DFT results

DFT (r2SCAN) run on MgLa2P2, (100) film, about 12 Å thick (on the ordered crystal's own axes) finished: work function = 2.85 eV
hybrid DFT (HSE06) run on Ni2PtF8(110) surface (C2/m, No. 12), 10.8 Å film (remark: not the ground state) finished: conduction band minimum below the vacuum level = 4.04 eV
hybrid DFT (HSE06) run on Ga5Al2As6Sb (R3m, No. 160), neutral V_Ga defect (site 4 of 5), 42-atom cell finished: theoretical maximum gap around the Fermi energy = 0.206 eV, theoretical gap between the highest occupied and lowest unoccupied levels = 0.000 eV, largest local spin magnetic moment μ_spin = 0.296 μB
DFT (PBEsol) run on SrMg4(110) surface (I4/m, No. 87), 15.2 Å film finished: γ_surf = 0.68 J/m²
DFT (r2SCAN) run on ZrTi2Mo (P4/mmm, No. 123), vanadium atom occupying a Ti lattice site, 1 in 16 finished: a = 3.225 Å, unit-cell edge length c = 6.906 Å, average of the 13 shortest interatomic distances from the doping site = 2.950 Å, change in average atomic volume = -0.669 %
DFT (PBEsol) run on TbScGe, (001) film, about 8 Å thick, with Er for the outermost Tb (remark: doubtful) finished: D(E) averaged from about 0.2 eV below to about 0.2 eV above E_F = 3.057 states/eV per atom
hybrid DFT (HSE06) run on Pd6SnTe2 (P31m, No. 157), Se_Te defect, 1 in 12 finished: D(E) averaged from about 0.4 eV below to about 0.4 eV above E_F = 0.369 states/eV per atom
DFT (r2SCAN) run on Co3Si (P6_3/mmc, No. 194), Pd_Si defect, 1 in 6 (remark: doubtful: the cells may be in different spin or electronic states, so their differences needn't come from the stated change) finished: a = 4.959 Å, unit-cell edge length c = 4.077 Å, average of the 12 shortest interatomic distances from the doping site = 2.516 Å, change in average atomic volume = 7.189 %